Calculated properties

compound, symmetry, theory, calculated minimum direct band gap (G0W0+SOC) [eV], calculated G₀W₀+SOC gap difference Eg(direct) − Eg(fundamental) [eV]
SrZnS2O6, #14, G0W0 from r2SCAN (with r2SCAN's spin-orbit coupling added), 8.36, 0.00
chalcopyrite lithium gallium ditelluride, -, G0W0 from r2SCAN (with r2SCAN's spin-orbit coupling added), 2.81, 0.09
BiIn2GaS6 (bismuth indium gallium sulfide), #11, G0W0 from r2SCAN (with r2SCAN's spin-orbit coupling added), 2.65, 0.06
NbBO4, #82, G0W0 from r2SCAN (with r2SCAN's spin-orbit coupling added), 7.45, 0.05
Y4Ga2O9 (yttrium gallium oxide), #14, G0W0 from r2SCAN (with r2SCAN's spin-orbit coupling added), 6.03, 0.00
Zr3WN6 (zirconium tungsten nitride), #36, G0W0 from r2SCAN (with r2SCAN's spin-orbit coupling added), 2.87, 0.32
HgZn3S4 (mercury zinc sulfide), #31, G0W0 from r2SCAN (with r2SCAN's spin-orbit coupling added), 2.65, 0.00
rock-salt lead(II) selenide, -, G0W0 from r2SCAN (with r2SCAN's spin-orbit coupling added), 0.32, 0.00
scheelite-type BaWO4, I41/a, G0W0 from r2SCAN (with r2SCAN's spin-orbit coupling added), 7.36, 0.08
zinc telluride, #181, G0W0 from r2SCAN (with r2SCAN's spin-orbit coupling added), 1.44, 0.02
La2MgTe4 (lanthanum magnesium telluride), #122, G0W0 from r2SCAN (with r2SCAN's spin-orbit coupling added), 1.63, 0.00
CaAl2As2 (calcium aluminum arsenide), #166, G0W0 from r2SCAN (with r2SCAN's spin-orbit coupling added), 1.87, 0.70
Sr5Sb2O2, #46, G0W0 from r2SCAN (with r2SCAN's spin-orbit coupling added), 2.43, 0.07
palladium(II) sulfite, #12, G0W0 from r2SCAN (with r2SCAN's spin-orbit coupling added), 2.91, 0.35
Pb5Bi2S8 (lead bismuth sulfide), #63, G0W0 from r2SCAN (with r2SCAN's spin-orbit coupling added), 0.54, 0.00
indium zinc sulfide, #160, G0W0 from r2SCAN (with r2SCAN's spin-orbit coupling added), 1.31, 0.00